Simulation summary

According to DD-RSH-CAM with spin-orbit coupling, La4O4SeS2 [Amm2] has a calculated excess of the least direct gap over the band gap by DD-RSH-CAM of 0.00 eV.